Calculated properties

Formula; System; Functional; Remark; Result
IrCp(CO)2 adsorbed on Ir(111) precovered with 7.4 O per nm²; supercell area of 1.61 nm²; r²SCAN+rVV10//rev-vdW-DF2; the same calculation in rev-vdW-DF2 missed its lab check on clean surfaces; adsorption energy, with more negative values meaning stronger binding -2.88 eV
CoCp2 adsorbed on hydroxylated monoclinic HfO2(001), with 7.6 bridging OH per nm²; 0.95 intact molecules per nm²; r²SCAN+rVV10; not checked against measurements; Ead (negative values indicate attraction to the surface) -0.74 eV
SiH3(NMe2) adsorbed on bare β-Si3N4(10-10); 0.76 intact molecules per nm²; r²SCAN+rVV10; "not checked against measurements; at best metastable, as a reacted form is lower in r2SCAN+rVV10"; Ead (negative values indicate attraction to the surface) -2.69 eV
Hf(NMe2)4 adsorbed on GaAs(100)-(2×2), ending in As dimers with one H each; 0.78 intact molecules per nm²; ωB97M-V//r²SCAN+rVV10; not checked against measurements; Ead (negative values indicate attraction to the surface) -1.05 eV
Al(C₂H₅)I₂ adsorbate on Al/Cu-terminated η2-CuAl(001) slab (axes b < c < a); -; r²SCAN+rVV10//rev-vdW-DF2; the same calculation in rev-vdW-DF2 missed its lab check; "adsorption energy, with more negative values meaning stronger binding -2.43 eV; energy of formation from Al(s), CH₄(g), HI(g) and H₂(g) -2.90 eV"
acetic acid adsorbed on AlN(0001), with OH on three in four of the top Al atoms and H2O on the rest; 1.00 intact molecules per nm²; RPBE-D3//r²SCAN+rVV10; "not checked against measurements; the slab has an unscreened polarization field; the surface is metastable, as it has a lower form; at best metastable, as a reacted form is lower in r2SCAN+rVV10"; Ead (negative values indicate attraction to the surface) -0.73 eV
EtOH adsorbed on bare Si(111), with adatoms and rest atoms (2×2); coverage 0.65 per nm², intact; HSE06-D3//r²SCAN+rVV10; the same calculation in r2SCAN+rVV10 missed its lab check; Ead (negative values indicate attraction to the surface) -0.73 eV
SiH4 adsorbed on Ni-terminated δ-Ni2Si(100) (axes b < a < c) precovered with 5.7 Cl per nm²; 1.05 nm² cell; r²SCAN+rVV10//rev-vdW-DF2; the same calculation in rev-vdW-DF2 missed its lab check on clean surfaces; "adsorption energy, with more negative values meaning stronger binding -1.74 eV; adsorption energy relative to that on the clean surface (positive = destabilized) 0.26 eV"